Simulation summary

PBEsol predicts that silver replacing aluminum (AgAl) in aluminum diboride (AlB₂) (P6/mmm) (1 in 24) has an average DOS within approximately ±0.4 eV of the Fermi level of 0.130 states/eV per atom.
WC predicts that hafnium replacing scandium (HfSc) (14-fold site) in Mg₄Sc₃Ag (P4/mmm) (1 in 12) has an average DOS within approximately ±0.4 eV of the Fermi level of 0.853 states/eV per atom.
r²SCAN predicts that Ge substituting for B (next to 1 C) in B6C (R-3m) (1 in 48) has a ΔE_sub of 2.78 eV.
PET-MAD-S 1.6 (machine-learned potential) predicts that Ti4Ta3MoC6 (P1) has a polycrystalline shear modulus in the Voigt-Reuss-Hill approximation of 117.5 GPa, a Young's modulus E in the Hill approximation of 295.3 GPa, a maximum zone-centre vibrational frequency of the computational cell of 685.0 1/cm, a mixing enthalpy with respect to C2/m Ti₂Ta₂C₃ and C2/m Ti₂Mo₂C₃ of -0.572 meV atom⁻¹, a Poisson's ratio (Voigt–Reuss–Hill average) of 0.256 and a v_L (polycrystal) of 6.330 km s⁻¹.
PBEsol predicts that neutral silver on the aluminum site (AgAl) (site 3 of 3) in Y₂AgAl₈ (P4/mmm) (33-atom cell) has an average DOS within approximately ±0.4 eV of the Fermi level of 0.308 states/eV per atom.
rVV10 gives a sheet of Sn₂TeSe₆ (C2/m) (2 layers) an E_vac − E_CBM of 5.44 eV.
HSE06 gives Tl2LiAgI2Cl2 (Pmm2) a computed VBM–CBM gap of 2.79 eV.
r²SCAN gives nitrogen replacing oxygen (NO) (site 1 of 2) in paramelaconite (Cu₄O₃) (8.33% N) an average DOS within approximately ±0.4 eV of the Fermi level of 0.238 states/eV per atom, an electron spin polarization in an energy window around E_F of -35.30 %, a net μ_spin per cell of 1 Bohr magnetons and a largest local spin magnetic moment μ_spin of 0.574 Bohr magnetons.
r2SCAN+D3(BJ)-ATM gives the neutral nitrogen vacancy (VN) (site 1 of 5) in InGa₅N₅As (Cm) (36-atom cell) an average DOS within approximately ±0.4 eV of the Fermi level of 0.102 states/eV per atom.
rev-vdW-DF2 gives neutral silver on the aluminum site (AgAl) in Ca₅Ag₂Al (Fmmm) (32-atom cell, from the pure elements) (remark: doubtful: it includes the strain energy of another functional's geometry) a formation energy E_f of -0.03 eV.
r2SCAN+D4 predicts that the neutral carbon vacancy (VC) (site 1 of 3) in a sheet of copper(II) tetracyanoborate (CuB₂C₈N₈) (19-atom cell) (remark: doubtful) has an E_vac − E_CBM of 6.29 eV.
r2SCAN+rVV10 gives the neutral indium vacancy (VIn) (site 2 of 3) in In₃Ga₅P₆As₂ (R3m) (48-atom cell) a largest local spin magnetic moment μ_spin of 0.425 Bohr magnetons.
PBEsol+D3(BJ) predicts that NaSrBi(101̄0) surface (P6̄2m) (14.4 Å film) has an E_vac − E_CBM of 2.73 eV.
r²SCAN gives Ag₈AlGa₅ (Pm) an average bond length from Al to its 12 closest atoms of 2.862 angstrom and an average bond length from Ga to its 12 closest atoms of 2.874 angstrom.
r²SCAN predicts that iron(III) antimonate (FeSbO₄) (Cmmm) has a bulk elastic modulus of 201 GPa.
PBEsol gives the (110) surface of HfAuAg (P4/mmm) (5.0 Å film) an average DOS within approximately ±0.2 eV of the Fermi level of 0.614 states/eV per atom.